crystal; symmetry; case; method; remark; result
hexagonal BN; -; beryllium replacing boron neighboring a boron-on-nitrogen antisite, lattice parameters fixed at measured values, defect charge 0, total spin 1/2, approximate point group Cs; r2SCAN on HSE06 geometries; -; "net spin on all the B atoms 0.70 electrons; net spin on all the Be atoms 0.08 electrons; net spin on all the N atoms 0.21 electrons"
hafnon (HfSiO4); -; fluorine replacing oxygen neighboring boron replacing silicon, +1 charge state, S = 1/2, symmetry close to Cs; PBEsol on HSE06 geometries; -; "net spin on all the B atoms -0.01 electrons; net spin on all the F atoms 0.00 electrons; net spin on all the Hf atoms -0.02 electrons; net spin on all the O atoms 1.03 electrons; net spin on all the Si atoms -0.01 electrons"
wurtzite GaN; -; zinc replacing gallium neighboring boron replacing gallium, charge state 0, total spin 1/2, approximate point group C1; hybrid DFT (HSE06); -; "net spin on all the B atoms 0.00 electrons; net spin on all the Ga atoms -0.01 electrons; net spin on all the N atoms 1.01 electrons; net spin on all the Zn atoms 0.00 electrons"
4H-SiC; P63mc; B on Si's site next to F on C's site, 4H polytype, charge +1, spin 1/2, on the hexagonal site of Si and the quasi-cubic site of C, about C1 symmetry; DD-PBE0 on HSE06 geometries; this charge is never the stable one; "net spin on all the B atoms 0.05 electrons; net spin on all the C atoms 0.19 electrons; net spin on all the F atoms 0.10 electrons; net spin on all the Si atoms 0.66 electrons"